Calculated properties

## polar o-ZrO₂ with 3.12% of the cations replaced by Ti, stress-free, Zr₃₁TiO₆₄ SQS supercell, one configuration
r²SCAN results
remark: not checked against measurements
unit-cell dimension a: 5.286 Å
b-axis lattice constant: 5.062 Å
c-axis lattice constant: 5.090 Å

## interstitial W in amorphous Ta₃₆Si₁₄N₅₀, initial guess: largest voids, structure relaxed, mean across sites
RPBE on r2SCAN geometries results
remark: not checked against measurements; a learned potential made the glass; the glass settled further at some sites
incorporation energy with respect to bulk W: 1.41 eV

## an isolated pair of neutral Ba and Tl atoms, lowest electronic state found, positive if the Tl end is positive
scalar-relativistic r2SCAN results
dipole moment at a separation of 0.9 Å: 0.89 D
dipole moment at a separation of 1 Å: -1.45 D
dipole moment at a separation of 1.1 Å: -3.32 D
dipole moment at a separation of 1.2 Å: -4.72 D
dipole moment at a separation of 1.3 Å: -5.81 D
dipole moment at a separation of 1.4 Å: -6.60 D

## NiSi₂ (Fm3̄m), Si-rich by 0.2 at.%
r2SCAN + transition-state theory with r2SCAN vibrations results
remark: this method missed its lab check on diffusion in compounds; which defect holds an off-stoichiometry is unsure; leaves out a mechanism that could be faster
Arrhenius activation energy of the Si net-transport diffusion coefficient (not the tracer one) at 300 °C: 2.30 eV
lg D of Si at 100 °C, mass-transport diffusivity rather than tracer diffusivity, D in cm² s⁻¹: -31.0
lg D of Si at 300 °C, mass-transport diffusivity rather than tracer diffusivity, D in cm² s⁻¹: -20.2
lg D of Si at 400 °C, mass-transport diffusivity rather than tracer diffusivity, D in cm² s⁻¹: -17.2
pre-exponential factor of the net-transport (not tracer) diffusion coefficient of Si: 1 cm²/s
ΔV* for Si diffusion (net transport, not tracer): 0.79 atomic volumes

## a free-standing (101) film of 6 cation layers cut from tetragonal (P42/nmc) HfO2, indexed on a 3.6 × 3.6 × 5.2 Å cell, bare, doped with 2 In for Hf and 1 O vacancy per 45 Å² cell, dopants in the outermost cation layer
r2SCAN+rVV10 results
remark: this method missed its lab check; includes the doped film's leaving its phase; the doped film is only metastable with the dopants in the middle
segregation energy from the film's middle (negative if favorable): -1.507 eV per In

## bare Mo(110), reaction WF5* → WF4* + F* (further dissociation; following WF6 → WF5* + F*; the grafted W is bonded to four Mo of the surface), 1.12 nm² cell
RPBE//r2SCAN+rVV10 results
remark: not checked against measurements
activation barrier: 0.22 eV
backward reaction barrier: 0.83 eV

## interstitial H near the interface of amorphous Al2O3 on amorphous InGaZnO4, 5.2 Å into the amorphous Al2O3 from interface 2, bonded to 1 O at charge +1, bonded to 3 Al at charge -1
r²SCAN results
remark: one site in one model; one charge is only metastable; its depth differs with its charge; the same calculation in HSE06 missed its lab check
E(+1/-1) − E_V, with E_V of amorphous InGaZnO₄: 2.92 eV

## gas-phase reaction PH2(NMe2) → PH3 + MeN=CH2
ωB97M-V//PBE0-D3(BJ) results
remark: not checked against measurements
enthalpy of activation at 298 K (one step): 331.0 kJ mol⁻¹
Gibbs free energy of activation at 298 K and 1 bar (one step): 332 kJ mol⁻¹
Gibbs free energy of activation at 500 K and 1 bar (one step): 333 kJ mol⁻¹
Gibbs free energy of activation at 700 K and 1 bar (one step): 334 kJ mol⁻¹

## Sc + Y system (two neutral atoms in free space), lowest electronic state found, relative to the separated-atom limit
scalar-relativistic LDA results
remark: not checked against measurements
interaction potential at an internuclear distance of 0.25 Å: 8696.6 eV
interaction potential at an internuclear distance of 0.3 Å: 5728.0 eV
interaction potential at an internuclear distance of 0.35 Å: 3976.7 eV
interaction potential at an internuclear distance of 0.4 Å: 2734.4 eV
interaction potential at an internuclear distance of 0.45 Å: 1940.8 eV
interaction potential at an internuclear distance of 0.5 Å: 1424.9 eV

## clean anatase TiO₂(101) surface, ordered monolayer of the amine C10H6F17N (R-NH2 → RNH2*, R = 1H,1H,2H,2H-perfluorodecyl), grafting density 3.45 molecules/nm², 2 per simulation cell
r2SCAN+rVV10 on rev-vdW-DF2 geometries results
remark: this kind of calculation missed its lab check; such changes were mostly too negative
WF shift vs. uncoated substrate (flat-band vacuum-level step): -0.99 eV

## amorphous In-Ga-Zn oxide (In:Ga:Zn = 1:3:2), O atom (bonded to 3 Ga; 3.25 Å from the defect) at interstitial H (charge -1; as H on metal; nearest metals Ga at 1.6 Å, Zn at 1.8 Å, Ga at 3.0 Å, Ga at 3.3 Å and Zn at 3.4 Å)
LAK on r2SCAN geometries results
remark: such values missed their lab check; a learned potential made the glass; usually not the lowest form at this charge
¹⁷O quadrupolar coupling constant C_Q: 3.76 MHz

## diamond (C), V(C) defect, charge -2, spin 1, about C3v symmetry, nucleus: C with 4 C at 1.50 to 1.56 Å, 1.5 Å from the atom with the most spin, mean of 6 alike
r2SCAN on HSE06 geometries results
remark: in a test radical the isotropic part was over 25% off the all-electron value
isotropic ¹³C hyperfine coupling constant: -7.54 MHz
¹³C anisotropic hyperfine parameter b (A∥ = a + 2b): 0.99 MHz

## clean Ru(0001), reaction Ru(tmm)(CO)3 → Ru(tmm)(CO)2* + CO* (Ru(tmm)(CO)3 = tricarbonyl(trimethylenemethane)ruthenium) at a full inhibitor layer of acetylacetone (enol) (bound by Hacac → C5H7O2* + ½ H2; 2.5 per nm²), less one molecule per cell,, 10 Pa gas pressure, 1.57 nm² cell
transition-state theory on r2SCAN+rVV10 results
remark: not checked against measurements; from a constrained structure, not a true saddle; the top may be a constrained point on the way into the layer; with estimated vibrations
log10 of the prefactor of the reaction from the adsorbed state in s⁻¹ at 250 °C: 12.8
decadic logarithm of the rate coefficient in s⁻¹ for reaction out of the adsorbed state at 250 °C: 7.5

## substitutional F at the O site in low-density amorphous InGaZnO₄ (ρ = 5.24 g/cm³), site: O, original bonds: O–Zn 1.86 Å, O–Zn 1.89 Å, O–In 2.05 Å
r²SCAN results
remark: a learned potential made the glass; not checked against measurements; one site in one model; in a larger cell the conduction band may take its electrons; includes a lasting rearrangement of the glass
(+/-) level's depth below the conduction band minimum: -0.82 eV

## He + Cu system (two neutral atoms in free space), collision: head-on, energy: CM frame, electronic state: lowest found
scalar-relativistic CCSD(T) results
remark: not checked against measurements
r_min(E = 1 eV): 1.510 Å
r_min(E = 3 eV): 1.217 Å
r_min(E = 10 eV): 0.974 Å
r_min(E = 30 eV): 0.764 Å
r_min(E = 100 eV): 0.536 Å
r_min(E = 300 eV): 0.3639 Å

## a-InGaZnO (In:Ga:Zn = 2:1:2), O atom (neighbours Zn at 2.03 Å (which has 4 O), In at 2.09 Å (5 O), In at 2.12 Å (5 O), In at 2.34 Å (6 O); 2.43 Å from the defect) at an O vacancy (charge +2; the missing O was bonded to 2 In and 2 Zn; nearest metals In at 2.4 Å, Zn at 2.7 Å, In at 2.8 Å, Zn at 3.2 Å and In at 3.6 Å)
r²SCAN results
remark: such values missed their lab check; a learned potential made the glass; includes a lasting rearrangement of the glass
¹⁷O quadrupolar coupling constant C_Q: 2.59 MHz
asymmetry parameter η of the electric field gradient tensor: 0.77